When BaGeV2O8 (space group P-3) is calculated with r2SCAN, the electron eff. mass (ab plane) is 2.6 m₀ and the electron effective mass along [001] is 5.0 m₀.
We ran r2SCAN+rVV10 on monoclinic CeNdBr5 (space group No. 11) and found that its b-axis electron effective mass is 5.1 m₀ and its electron effective mass in a direction tilted 11 degrees from the a axis is 46 m₀.